Simulation summary

Os₃RhSi₄ (osmium rhodium silicide) (Im3̄m) by r2SCAN meta-GGA -> formation energy -0.36 eV atom⁻¹
θ-CuGa₂ (P4/mmm) by r2SCAN meta-GGA -> formation energy -0.08 eV atom⁻¹
BaBe2(PO4)2 (P21/c) by r2SCAN meta-GGA -> formation energy -2.93 eV atom⁻¹
HgSO4 (Pmn21) by r²SCAN+rVV10 -> formation energy -1.19 eV atom⁻¹ [expt.: formation enthalpy = -704.2 kJ/mol (orthorhombic, 298 K)]
Y₃C₄H₂ (Cmmm) by r2SCAN meta-GGA -> formation energy -0.45 eV atom⁻¹
α-germanium monoselenide (Pnma) by r²SCAN+rVV10 -> formation energy -0.21 eV atom⁻¹ [expt.: formation enthalpy = -50.3 kJ/mol, or -0.261 eV/atom (298.15 K, fluorine combustion calorimetry)]
spinel CuInSnS₄ (Imma) by HSE06 hybrid DFT -> formation energy -0.55 eV atom⁻¹
Pd₃CdTl₂ intermetallic (P6/mmm) by HSE06 hybrid DFT -> formation energy -0.36 eV atom⁻¹
Ga₂NbSbO₈ (P2) by r2SCAN meta-GGA -> formation energy -2.17 eV atom⁻¹
NH₄GeBr₃ (R3) by r²SCAN+rVV10 -> formation energy -0.58 eV atom⁻¹
NaAcPo₂ (I4₁/amd) by HSE06 hybrid DFT -> formation energy -1.38 eV atom⁻¹
NaMgSb (sodium magnesium antimonide) (F4̄3m) by r2SCAN meta-GGA -> formation energy -0.47 eV atom⁻¹